Calculated properties

[TASK on r2SCAN+rVV10 geometries] MFM capacitor at V = 0 (film: Pca21 Hf0.5Zr0.5O2 (001), both electrodes: W (110)), 8 cation planes thick, ordered alloy, at -1% biaxial strain, bcc W strained to fit the film, abrupt single-domain model, polarization counted from cubic fluorite (remark: not checked against measurements): out-of-plane electric field in the film (negative if it opposes the polarization) = 2.4 MV/cm